Relaxed structures from a DFT study of interstitial Si near the interface of HfO2/SiO2 on Si(001)

They can include metastable forms and reference structures, such as a clean host or a free molecule. Learned potentials proposed many of the starting structures, and made any amorphous part.

A periodic cell (H4Hf33O130Si123, charge +2), relaxed in r2SCAN:
290
Lattice="10.8885 0 0 0 10.8885 0 1.0762 -0.3654 37.9438" pbc="T T T"
O 2.881 2.736 0.078
O 8.345 8.113 0.123
Si 9.474 9.283 0.24
Si 4.055 3.864 0.275
Si 1.626 1.736 0.394
Si 2.023 7.068 0.38
Si 4.126 9.393 0.39
Si 7.223 6.982 0.463
Si 7.53 1.805 0.564
Si 9.202 3.581 0.58
Si 0.257 8.167 1.525
Si 2.854 0.057 1.589
Si 5.693 2.789 1.637
Si 8.502 0.024 1.7
Si 3.05 5.471 1.706
Si 5.657 8.203 1.714
Si 0.13 2.772 1.82
Si 8.331 5.395 1.762
Si 4.292 1.384 2.958
Si 9.802 6.803 2.973
Si 1.554 9.544 2.979
Si 7.054 9.576 3.029
Si 6.953 4.115 3.133
Si 1.581 4.163 3.051
Si 4.371 6.811 3.107
Si 9.813 1.303 3.168
Si 5.651 0.033 4.364
Si 2.95 2.744 4.357
Si 8.375 2.715 4.413
Si 0.234 5.499 4.416
Si 2.936 8.197 4.363
Si 8.425 8.171 4.35
Si 0.281 -0.042 4.475
Si 5.672 5.473 4.514
Si 4.307 9.549 5.744
Si 1.631 1.379 5.772
Si 7.006 1.371 5.757
Si 4.277 4.085 5.781
Si 9.756 4.099 5.753
Si 7.082 6.841 5.788
Si 1.591 6.852 5.76
Si 9.758 9.504 5.774
Si 2.974 0.022 7.144
Si 8.384 0.004 7.09
Si 0.236 2.736 7.111
Si 5.66 2.731 7.12
Si 2.935 5.478 7.11
Si 8.417 5.454 7.146
Si 0.229 8.165 7.144
Si 5.683 8.196 7.118
Si 4.34 1.378 8.511
Si 9.741 1.365 8.454
Si 1.589 4.12 8.468
Si 7.021 4.087 8.479
Si 4.315 6.814 8.474
Si 9.769 6.813 8.521
Si 1.594 9.531 8.485
Si 7.051 9.553 8.481
Si 11.08 -0.015 9.811
Si 8.369 2.707 9.829
Si 2.979 2.789 9.817
Si 5.668 5.451 9.843
Si 2.973 8.18 9.847
Si 5.714 0.012 9.859
Si 11.133 5.449 9.863
Si 8.388 8.187 9.858
Si 1.591 1.38 11.057
Si 9.717 4.087 11.16
Si 1.614 6.82 11.216
Si 7.004 6.83 11.201
Si 4.377 9.521 11.203
Si 7.05 1.353 11.264
Si 4.335 4.113 11.257
Si 9.731 9.541 11.25
Si 2.991 0.084 12.395
Si 11.087 2.661 12.408
Si 8.379 5.48 12.521
Si 5.695 2.724 12.623
Si 2.994 5.517 12.614
Si 11.133 8.18 12.568
Si 8.35 -0.041 12.681
Si 5.691 8.154 12.657
Si 1.547 4.041 13.702
Si 1.698 9.602 13.746
Si 4.306 1.318 13.92
Si 9.811 1.329 13.899
Si 7.057 4.131 13.942
Si 9.748 6.821 13.915
Si 4.275 6.882 14.118
Si 7.022 9.482 14.149
Si 2.638 2.51 15.048
Si 0.574 0.19 15.141
Si 8.752 3 15.115
Si 10.953 5.191 15.054
Si 3.31 8.79 15.239
Si 5.124 10.412 15.235
Si 5.92 5.69 15.32
Si 8.242 7.834 15.443
O 1.59 1.383 15.622
O 9.859 4.094 15.676
O 7.069 6.752 15.793
H 0.832 5.823 16.154
O 8.121 2.253 16.437
O 3.075 3.326 16.401
O 11.173 10.253 16.547
H 5.394 -0.043 16.641
O 2.535 8.743 16.733
O 5.364 5.125 16.759
O 8.909 8.081 16.952
Si 1.261 9.384 17.518
Si 2.591 3.377 17.93
Si 7.976 2.608 17.985
O 1.11 4.052 18.088
O 10.034 5.901 18.057
O 6.49 3.225 18.238
Si 5.398 4.434 18.192
Si 9.81 7.496 18.159
O 11.249 8.215 18.188
O 2.523 1.896 18.548
O 9.267 3.461 18.466
O 3.868 4.105 18.664
Si 10.528 4.479 18.65
O 7.972 1.233 18.842
O 1.793 10.285 18.764
O 5.99 5.398 19.376
Si 1.887 0.808 19.527
O 9.066 7.76 19.629
O 11.281 1.364 19.97
O 6.874 9.997 19.952
Si 7.718 0.467 20.201
O 10.714 4.612 20.259
Si 5.103 1.678 20.831
O 2.783 0.677 20.874
Si 6.401 5.062 20.898
O 9.097 0.281 21.026
Si 9.286 7.921 21.214
Hf 6.134 8.649 21.176
Si 10.482 1.071 21.332
O 6.82 1.369 21.301
O 7.823 4.398 21.253
O 5.245 4.03 21.561
O 6.366 6.561 21.551
O 3.357 5.785 21.724
O 10.364 8.956 21.678
Hf 9.775 4.424 21.902
O 4.25 8.29 21.918
O 7.919 8.421 22.03
O 9.384 6.509 22.053
O 1.646 7.768 22.116
O 11.498 0.274 22.321
O 10.08 2.383 22.259
Si 3.852 4.375 22.337
O 2.723 3.223 22.369
Si 3.091 7.234 22.369
O 4.706 1.419 22.466
O 5.902 10.007 22.588
Hf 2.643 1.029 22.865
O 11.291 4.913 23.241
Hf 0.714 9.212 23.157
Hf 7.657 6.652 23.34
Hf 6.508 0.919 23.431
O 2.669 9.936 23.45
O 6.393 5.12 23.775
O 1.287 2.002 23.985
O 3.84 4.626 23.981
O 8.827 4.876 23.999
O 3.423 7.261 24.043
Hf 4.588 9.192 23.999
O 8.213 1.943 24.126
O 5.999 7.696 24.177
Hf 1.801 3.938 24.305
Hf 10.253 1.692 24.516
O 5.821 2.337 24.642
O 11.459 7.803 24.647
O 10.534 10.593 24.713
O 8.808 7.418 24.825
Hf 7.335 3.728 24.935
Hf 10.43 5.986 24.891
O 3.516 0.907 25.038
Hf 5.058 6.04 25.048
O 6.025 10.52 24.987
O 10.873 3.432 25.497
O 1.451 5.62 25.562
O 3.777 9.005 25.917
Hf 2.201 7.476 25.968
Hf 4.427 2.483 26.131
O 2.616 3.218 26.09
O 5.523 4.253 26.058
O 6.816 6.2 26.299
O 8.329 9.769 26.435
O 3.802 6.253 26.579
Hf 2.878 -0.234 26.712
O 9.71 1.422 26.681
O 1.272 9.236 26.728
Hf 10.311 10.282 26.749
O 1.257 0.899 26.789
O 7.865 3.603 26.849
O 9.83 6.035 26.797
Hf 8.28 7.597 26.795
Hf 6.493 10.401 26.935
O 4.678 0.793 27.326
Hf 0.915 2.812 27.302
O 6.406 8.542 27.573
O 9.968 8.343 27.743
Hf 6.487 4.848 27.893
O 7.204 1.003 28.081
O 1.971 7.123 28.075
O 4.934 3.312 28.195
Hf 8.779 2.346 28.266
O 10.242 3.811 28.259
O 2.186 3.953 28.418
Hf 3.248 5.66 28.527
O 7.981 6.188 28.587
O 2.643 9.892 28.741
O 10.572 10.52 28.821
Hf 9.857 5.718 28.865
O 5.211 6.216 28.903
Hf 11.66 8.641 28.897
Hf 5.623 1.737 29.265
O 0.968 1.95 29.344
O 7.286 3.396 29.352
Hf 5.753 8.17 29.458
O 5.388 10.368 29.517
O 3.746 1.478 29.901
O 10.946 7.027 29.948
O 9.243 1.858 30.193
Hf 2.414 3.007 30.259
O 2.98 5.157 30.415
O 7.402 8.225 30.371
Hf 3.522 10.32 30.421
Hf 10.897 0.561 30.576
O 9.553 4.65 30.755
O 4.29 8.415 30.788
O 0.918 9.407 30.816
O 5.854 2.498 31.224
Hf 7.932 3.241 31.38
O 1.961 0.893 31.569
O 1.081 3.71 31.656
Si 7.726 8.415 31.949
Si 10.595 4.508 31.988
O 7.047 4.934 32.013
O 3.532 3.393 32.08
Hf 11.175 7.918 32.139
O 9.891 0.115 32.249
O 9.185 7.842 32.183
O 2.384 7.243 32.264
O 7.478 9.963 32.305
Si 4.858 2.601 32.535
Hf 2.551 5.216 32.498
O 7.823 1.71 32.586
O 11.244 5.859 32.557
O 3.213 9.852 32.612
O 6.484 7.596 32.713
Si 8.425 0.257 32.924
O 4.288 1.118 32.877
O 4.713 5.962 32.928
Si 2.772 0.493 32.959
Hf 4.043 7.98 32.984
O 9.77 3.594 33.06
Si 6.372 5.934 33.068
O 5.477 3.332 33.842
O 11.184 8.756 33.897
O 1.943 0.78 34.274
O 2.429 5.225 34.43
O 8.278 0.086 34.534
O 7.209 5.838 34.452
Si 9.996 3.442 34.745
O 3.408 7.634 34.799
O 11.525 2.88 35.03
O 8.783 2.523 35.233
O 9.656 4.935 35.244
O 9.251 7.486 35.178
O 3.5 2.552 35.273
Si 10.735 8.174 35.348
Si 1.976 1.951 35.424
Si 5.128 2.806 35.382
O 6.206 1.569 35.496
Si 8.494 6.075 35.45
Si 2.426 6.477 35.464
Si 7.818 1.25 35.569
O 11.809 7.013 35.678
O 5.459 3.823 36.601
O 10.802 9.255 36.572
O 1.892 1.257 36.874
O 2.85 5.912 36.908
O 7.866 6.011 36.935
O 8.174 0.785 37.052
H 5.845 9.595 37.115
H 10.741 3.621 37.177
O 4.12 7.89 37.845

A periodic cell (H4Hf33O130Si123, charge +1, net moment 1 μB), relaxed in r2SCAN:
290
Lattice="10.8885 0 0 0 10.8885 0 1.0762 -0.3654 37.9438" pbc="T T T"
O 2.87 2.713 0.11
O 8.336 8.093 0.167
Si 4.044 3.844 0.281
Si 9.471 9.257 0.256
Si 1.609 1.717 0.401
Si 2.016 7.034 0.375
Si 4.119 9.364 0.392
Si 7.216 6.957 0.484
Si 7.524 1.783 0.555
Si 9.198 3.561 0.582
Si 0.257 8.137 1.529
Si 2.846 0.033 1.587
Si 5.69 2.767 1.636
Si 8.497 0.006 1.701
Si 3.044 5.448 1.713
Si 5.649 8.181 1.725
Si 0.12 2.751 1.833
Si 8.329 5.369 1.774
Si 4.29 1.359 2.953
Si 9.803 6.777 2.978
Si 1.552 9.517 2.978
Si 7.051 9.556 3.03
Si 1.578 4.139 3.056
Si 6.949 4.088 3.136
Si 4.365 6.788 3.113
Si 9.805 1.279 3.174
Si 8.424 8.149 4.348
Si 5.648 0.012 4.363
Si 2.95 2.719 4.355
Si 8.371 2.692 4.417
Si 0.234 5.475 4.421
Si 2.934 8.175 4.365
Si 5.67 5.449 4.514
Si 0.28 10.822 4.472
Si 4.307 9.526 5.742
Si 7.004 1.348 5.757
Si 1.63 1.353 5.768
Si 4.277 4.061 5.779
Si 9.755 4.074 5.753
Si 1.591 6.83 5.76
Si 7.082 6.818 5.784
Si 9.759 9.48 5.772
Si 2.975 -0.001 7.14
Si 8.386 -0.017 7.085
Si 0.238 2.712 7.106
Si 5.662 2.71 7.118
Si 8.418 5.432 7.143
Si 2.937 5.455 7.106
Si 0.23 8.144 7.142
Si 5.685 8.173 7.112
Si 9.743 1.342 8.449
Si 4.341 1.357 8.504
Si 1.591 4.096 8.46
Si 7.026 4.064 8.476
Si 4.318 6.791 8.467
Si 9.772 6.79 8.515
Si 1.597 9.508 8.481
Si 7.053 9.532 8.472
Si 5.718 -0.005 9.847
Si 11.084 -0.035 9.806
Si 8.377 2.686 9.826
Si 2.981 2.768 9.808
Si 5.673 5.43 9.835
Si 2.977 8.157 9.839
Si 8.394 8.17 9.845
Si 11.136 5.425 9.854
Si 1.596 1.362 11.05
Si 4.339 4.09 11.245
Si 9.728 4.063 11.158
Si 1.617 6.794 11.204
Si 7.011 6.814 11.184
Si 4.381 9.505 11.188
Si 9.734 9.522 11.239
Si 7.053 1.332 11.255
Si 2.998 0.066 12.383
Si 11.102 2.642 12.412
Si 8.386 5.466 12.502
Si 5.697 2.704 12.613
Si 2.999 5.492 12.602
Si 5.701 8.144 12.632
Si 11.139 8.158 12.55
Si 8.355 -0.06 12.669
Si 1.569 4.016 13.713
Si 1.7 9.582 13.725
Si 4.31 1.295 13.912
Si 9.814 1.309 13.891
Si 7.056 4.125 13.917
Si 9.756 6.802 13.896
Si 4.282 6.874 14.079
Si 7.029 9.461 14.134
Si 10.968 5.18 15.04
Si 0.57 0.155 15.13
Si 2.648 2.472 15.066
Si 8.753 2.998 15.084
Si 3.314 8.766 15.214
Si 5.129 10.386 15.221
Si 5.914 5.689 15.29
Si 8.252 7.817 15.425
O 1.587 1.345 15.606
O 9.865 4.084 15.641
O 7.078 6.732 15.77
H 0.849 5.817 16.134
O 8.092 2.273 16.393
O 3.089 3.23 16.441
O 11.182 10.212 16.528
H 5.398 -0.071 16.626
O 5.296 5.153 16.707
O 2.537 8.694 16.697
O 8.927 8.076 16.917
Si 1.279 9.35 17.503
Si 7.942 2.631 17.943
Si 2.584 3.338 17.968
O 10.032 5.879 17.969
O 1.09 4 18.052
Si 9.816 7.472 18.132
O 6.48 3.304 18.176
Si 5.363 4.489 18.157
O 11.26 8.187 18.168
O 9.259 3.439 18.436
O 3.844 4.142 18.646
Si 10.516 4.47 18.613
O 7.866 1.236 18.749
O 2.543 1.893 18.67
O 1.856 10.26 18.712
O 5.954 5.482 19.309
Si 1.899 0.736 19.572
O 9.063 7.717 19.584
O 11.262 1.238 19.936
O 6.738 10.04 19.902
Si 7.609 0.492 20.127
O 10.702 4.668 20.204
Si 5.188 1.94 20.823
Si 6.378 5.156 20.833
O 9.007 0.262 20.892
O 2.687 0.523 20.965
Si 10.369 1.051 21.245
O 6.832 1.475 21.238
O 7.804 4.497 21.153
Si 9.285 7.951 21.169
Hf 6.075 8.714 21.203
O 5.237 4.096 21.489
O 6.303 6.621 21.523
O 10.391 8.989 21.553
O 3.396 5.892 21.696
Hf 9.744 4.494 21.852
O 4.182 8.424 21.957
O 7.915 8.447 21.955
O 9.999 2.434 22.091
O 9.399 6.565 22.056
O 1.598 7.784 22.143
O 2.72 3.295 22.274
Si 3.833 4.453 22.288
O 4.784 1.651 22.445
Si 3.067 7.311 22.399
O 11.157 0.342 22.468
O 5.968 10.054 22.595
Hf 2.865 0.97 22.909
O 11.273 4.888 23.181
Hf 11.515 9.225 23.169
Hf 7.608 6.706 23.322
Hf 6.478 0.924 23.448
O 2.495 9.937 23.548
O 6.388 5.143 23.79
O 1.446 1.954 23.93
O 3.832 4.674 23.932
O 8.802 4.885 23.93
O 8.236 1.943 24.103
O 3.375 7.292 24.059
O 5.967 7.731 24.113
Hf 4.518 9.335 24.055
Hf 10.344 1.621 24.159
Hf 1.814 3.926 24.238
O 5.845 2.305 24.746
O 11.402 7.823 24.653
Hf 10.393 6 24.807
O 8.756 7.444 24.805
O 10.502 10.612 24.768
Hf 7.346 3.724 24.937
Hf 5.035 6.09 25.033
O 6.136 10.494 25.04
O 3.597 0.809 25.147
O 10.874 3.28 25.348
O 1.389 5.591 25.511
O 2.614 3.199 26.029
Hf 2.142 7.453 25.969
O 3.722 8.947 25.969
O 5.502 4.279 26.051
Hf 4.434 2.478 26.199
O 6.747 6.273 26.333
O 3.741 6.226 26.559
O 8.49 9.716 26.608
O 9.754 5.977 26.678
Hf 8.291 7.555 26.814
O 1.207 9.188 26.828
Hf 10.407 10.438 26.806
Hf 2.946 10.598 26.811
O 1.331 0.859 26.856
O 9.828 1.488 26.927
O 7.849 3.63 26.857
Hf 6.626 10.44 26.957
Hf 0.855 2.788 27.208
O 4.744 0.755 27.402
O 6.411 8.607 27.614
Hf 6.459 4.863 27.888
O 7.255 1.054 28.133
O 1.871 7.005 28.067
O 9.92 7.947 28.08
O 4.927 3.296 28.198
O 10.287 3.913 28.243
Hf 8.803 2.473 28.347
O 2.189 3.86 28.381
Hf 3.21 5.591 28.494
O 7.967 6.127 28.58
Hf 9.897 5.861 28.828
O 2.69 9.795 28.808
O 5.159 6.228 28.893
O 10.541 10.381 28.887
Hf 11.658 8.567 28.984
Hf 5.627 1.72 29.29
O 0.902 1.908 29.362
O 7.236 3.425 29.401
Hf 5.718 8.166 29.466
O 5.405 10.393 29.649
O 3.719 1.468 29.907
O 11.065 6.96 30.133
Hf 2.358 2.969 30.238
O 9.229 1.883 30.25
O 2.94 5.122 30.398
O 7.35 8.137 30.411
Hf 3.535 10.32 30.48
Hf 10.869 0.525 30.598
O 9.514 4.688 30.76
O 4.301 8.406 30.851
O 0.914 9.394 30.884
O 5.822 2.5 31.254
Hf 7.906 3.257 31.403
O 1.933 0.879 31.6
O 1.04 3.713 31.646
Si 10.559 4.518 31.978
Si 7.697 8.399 31.971
O 3.482 3.375 32.091
O 7.036 4.943 32.059
O 9.164 7.852 32.219
Hf 11.16 7.884 32.159
O 9.864 0.117 32.282
O 2.369 7.22 32.289
O 7.453 9.96 32.283
Si 4.814 2.599 32.543
Hf 2.503 5.194 32.482
O 7.785 1.713 32.615
O 11.217 5.827 32.638
O 3.197 9.841 32.663
O 6.473 7.604 32.788
Si 8.385 0.254 32.923
O 4.254 1.115 32.908
Si 2.74 0.48 32.986
O 4.7 5.954 32.95
Hf 4.027 7.96 33.001
O 9.741 3.587 33.059
Si 6.351 5.938 33.106
O 5.434 3.327 33.858
O 11.183 8.732 33.938
O 1.915 0.766 34.306
O 2.425 5.197 34.431
O 8.224 0.061 34.536
O 7.178 5.822 34.501
Si 9.968 3.427 34.731
O 3.389 7.615 34.831
O 11.496 2.869 35.049
O 8.768 2.499 35.241
O 9.241 7.462 35.225
O 3.471 2.541 35.312
O 9.628 4.906 35.269
Si 1.945 1.944 35.438
Si 5.098 2.799 35.388
Si 10.734 8.14 35.368
O 6.179 1.566 35.521
Si 8.476 6.053 35.472
Si 2.414 6.443 35.462
Si 7.79 1.235 35.564
O 11.796 6.973 35.721
O 5.432 3.812 36.616
O 10.798 9.225 36.599
O 1.861 1.253 36.896
O 2.846 5.872 36.914
O 7.857 5.983 36.967
O 8.153 0.766 37.052
H 5.843 9.563 37.119
H 10.753 3.613 37.192
O 4.115 7.86 37.859

A periodic cell (H4Hf33O130Si123), relaxed in r2SCAN:
290
Lattice="10.8885 0 0 0 10.8885 0 1.0762 -0.3654 37.9438" pbc="T T T"
O 2.867 2.744 0.13
O 8.332 8.124 0.183
Si 9.473 9.283 0.244
Si 4.046 3.87 0.268
Si 1.605 1.747 0.408
Si 2.019 7.064 0.364
Si 4.12 9.401 0.394
Si 7.213 6.984 0.482
Si 7.527 1.812 0.554
Si 9.201 3.594 0.585
Si 0.26 8.168 1.524
Si 2.847 0.067 1.594
Si 5.692 2.801 1.634
Si 8.505 0.037 1.698
Si 3.05 5.481 1.704
Si 5.651 8.215 1.724
Si 0.119 2.786 1.84
Si 8.329 5.401 1.778
Si 4.292 1.396 2.955
Si 9.805 6.813 2.977
Si 1.55 9.549 2.98
Si 7.054 9.592 3.027
Si 6.948 4.121 3.141
Si 1.582 4.178 3.053
Si 4.364 6.823 3.111
Si 9.805 1.313 3.178
Si 8.426 8.187 4.348
Si 5.652 0.048 4.363
Si 8.371 2.725 4.422
Si 2.952 2.758 4.356
Si 0.237 5.512 4.421
Si 2.934 8.209 4.367
Si 0.281 -0.031 4.475
Si 5.67 5.488 4.516
Si 4.309 9.563 5.742
Si 1.631 1.394 5.769
Si 7.004 1.382 5.763
Si 4.275 4.102 5.782
Si 9.758 4.112 5.754
Si 1.592 6.867 5.764
Si 7.083 6.858 5.785
Si 9.758 9.519 5.775
Si 2.979 0.041 7.138
Si 8.388 0.019 7.095
Si 0.24 2.752 7.112
Si 5.662 2.752 7.117
Si 2.936 5.495 7.116
Si 8.42 5.472 7.142
Si 0.231 8.182 7.143
Si 5.688 8.214 7.117
Si 4.341 1.403 8.504
Si 9.744 1.385 8.456
Si 1.588 4.139 8.474
Si 7.027 4.104 8.475
Si 4.322 6.833 8.473
Si 9.772 6.83 8.517
Si 1.598 9.552 8.477
Si 7.054 9.569 8.485
Si 11.088 0.005 9.806
Si 5.723 0.051 9.849
Si 8.377 2.735 9.833
Si 2.985 2.809 9.817
Si 5.679 5.467 9.838
Si 2.979 8.207 9.837
Si 11.127 5.469 9.867
Si 8.395 8.199 9.858
Si 1.592 1.406 11.054
Si 9.713 4.112 11.181
Si 1.617 6.846 11.2
Si 7.019 6.832 11.202
Si 4.383 9.563 11.179
Si 9.738 9.562 11.24
Si 7.055 1.389 11.267
Si 4.35 4.13 11.254
Si 3.001 0.118 12.387
Si 11.095 2.685 12.414
Si 5.713 2.761 12.646
Si 3.001 5.541 12.585
Si 8.369 5.487 12.568
Si 5.708 8.199 12.603
Si 11.14 8.203 12.556
Si 8.364 -0.009 12.665
Si 1.568 4.068 13.693
Si 1.697 9.638 13.723
Si 4.311 1.35 13.921
Si 9.814 1.354 13.902
Si 9.769 6.848 13.916
Si 7.045 4.148 14.032
Si 4.287 6.942 14.033
Si 7.041 9.5 14.109
Si 10.98 5.216 15.05
Si 0.587 0.22 15.135
Si 2.655 2.553 15.065
Si 8.771 2.993 15.178
Si 3.301 8.795 15.196
Si 5.128 10.406 15.178
Si 5.887 5.806 15.31
Si 8.278 7.888 15.438
O 1.596 1.423 15.593
O 9.886 4.116 15.648
O 7.104 6.803 15.757
H 0.885 5.842 16.129
O 3.067 3.362 16.413
O 8.25 2.214 16.523
O 11.22 10.29 16.535
H 5.424 -0.096 16.61
O 5.143 5.474 16.723
O 2.513 8.695 16.664
O 8.939 8.188 16.923
Si 1.319 9.427 17.511
O 6.483 3.562 17.807
Si 7.92 2.827 17.987
Si 2.601 3.454 17.961
O 10.101 6.032 17.964
O 1.101 4.096 18.083
Si 5.345 4.676 18.105
Si 9.814 7.608 18.175
O 11.247 8.351 18.238
O 9.247 3.648 18.429
O 2.633 1.99 18.615
O 3.858 4.257 18.625
Si 10.538 4.621 18.642
O 2.014 10.341 18.647
Si 5.531 10.626 19.015
O 7.634 1.698 19.073
O 6.003 5.534 19.307
O 5.289 9.057 19.421
Si 2.049 0.81 19.531
O 9.009 7.827 19.591
O 11.411 1.254 19.896
O 10.709 4.821 20.226
Si 7.496 0.659 20.319
O 9.074 0.26 20.564
Si 6.352 5.147 20.839
O 2.924 0.601 20.871
Si 10.374 1.04 21.095
O 7.799 4.518 21.142
Si 9.141 8.027 21.202
Hf 5.828 8.695 21.266
O 5.23 4.118 21.436
O 6.275 6.616 21.556
O 10.308 8.962 21.648
O 7.027 1.352 21.697
O 3.214 5.739 21.709
Hf 9.71 4.492 21.839
O 10.04 2.442 21.924
O 7.755 8.595 21.909
O 9.245 6.602 22.044
O 4.089 8.197 22.076
O 2.792 3.129 22.186
Si 3.848 4.334 22.218
O 1.489 7.666 22.211
O 11.06 0.295 22.363
Si 2.934 7.128 22.47
O 5.315 10.297 22.535
Hf 3.106 1.012 22.812
O 11.274 4.837 23.167
Hf 11.531 9.231 23.17
Hf 7.537 6.623 23.332
O 2.532 9.948 23.317
Hf 6.514 0.839 23.536
O 4.843 1.957 23.599
O 1.571 1.807 23.792
O 6.446 4.992 23.842
O 3.817 4.563 23.877
O 8.836 4.866 23.945
Hf 10.408 1.537 23.989
O 8.388 1.961 24.034
O 3.279 7.141 24.128
O 5.843 7.584 24.085
Hf 4.414 9.175 24.131
Hf 1.809 3.821 24.205
O 11.419 7.819 24.708
Hf 10.395 6.025 24.764
O 8.684 7.441 24.789
O 10.598 10.588 24.75
O 6.191 10.118 24.877
Hf 7.484 3.588 25.02
Hf 5.009 5.898 25.019
O 3.692 0.324 25.071
O 10.959 3.077 25.28
O 6.537 1.651 25.54
O 1.336 5.464 25.512
Hf 4.501 2.194 25.733
O 2.681 3.009 25.934
O 5.566 3.991 25.952
Hf 2.125 7.3 26.045
O 3.68 8.763 26.039
O 6.667 6.256 26.352
O 3.733 6 26.546
O 8.568 9.756 26.528
O 9.733 5.979 26.627
Hf 6.785 -0.256 26.747
Hf 8.26 7.574 26.793
Hf 10.489 10.404 26.808
O 1.421 0.764 26.858
O 7.967 3.738 26.915
O 1.251 9.11 26.892
Hf 2.988 10.462 26.914
O 9.894 1.438 27.041
Hf 0.91 2.706 27.182
O 4.658 0.882 27.364
O 6.456 8.81 27.562
Hf 6.481 4.898 27.913
O 9.944 7.933 28.025
O 1.925 6.896 28.107
O 7.233 1.116 28.188
O 10.353 3.901 28.217
O 2.204 3.785 28.348
Hf 8.844 2.476 28.385
O 4.872 3.658 28.476
Hf 3.356 5.459 28.524
O 7.988 6.162 28.573
Hf 9.918 5.842 28.767
O 5.202 6.377 28.874
O 2.742 9.713 28.879
O 10.583 10.323 28.89
Hf 11.692 8.501 28.991
Hf 5.567 1.859 29.212
O 0.895 1.854 29.36
O 7.271 3.451 29.412
Hf 5.741 8.32 29.398
O 5.382 10.479 29.674
O 3.698 1.495 29.909
O 11.031 6.927 30.127
Hf 2.327 2.955 30.221
O 9.246 1.865 30.283
O 2.882 5.095 30.409
O 7.36 8.209 30.375
Hf 3.576 10.353 30.532
Hf 10.87 0.479 30.598
O 9.509 4.653 30.751
O 4.377 8.461 30.896
O 0.894 9.352 30.896
O 5.823 2.488 31.244
Hf 7.899 3.231 31.403
O 1.916 0.848 31.618
O 1.025 3.673 31.671
Si 7.686 8.398 31.946
Si 10.548 4.493 31.969
O 3.472 3.362 32.093
O 7.046 4.917 32.081
Hf 11.139 7.854 32.145
O 9.146 7.835 32.213
O 9.854 0.085 32.291
O 2.369 7.196 32.266
O 7.435 9.943 32.328
Si 4.807 2.581 32.521
Hf 2.486 5.169 32.479
O 7.78 1.698 32.641
O 11.208 5.802 32.635
O 3.179 9.823 32.706
O 6.474 7.579 32.757
Si 8.381 0.238 32.934
O 4.237 1.097 32.893
Si 2.721 0.462 33.003
O 4.701 5.931 32.96
Hf 4.031 7.94 32.96
O 9.729 3.583 33.073
Si 6.351 5.927 33.099
O 5.428 3.299 33.847
O 11.182 8.715 33.93
O 1.905 0.77 34.327
O 2.411 5.195 34.441
O 7.17 5.832 34.509
O 8.239 0.06 34.559
Si 9.959 3.434 34.732
O 3.391 7.617 34.821
O 11.486 2.877 35.069
O 9.242 7.467 35.24
O 3.469 2.539 35.329
O 8.764 2.51 35.266
O 9.621 4.911 35.284
Si 1.938 1.956 35.444
Si 5.096 2.794 35.377
Si 2.421 6.455 35.45
Si 10.738 8.14 35.361
O 6.177 1.564 35.539
Si 8.47 6.06 35.471
Si 7.791 1.238 35.568
O 11.803 6.983 35.745
O 5.431 3.817 36.605
O 10.796 9.237 36.591
O 1.854 1.275 36.913
O 2.861 5.895 36.913
O 7.854 6.002 36.974
O 8.148 0.78 37.066
H 5.844 9.605 37.126
H 10.767 3.655 37.203
O 4.115 7.898 37.864
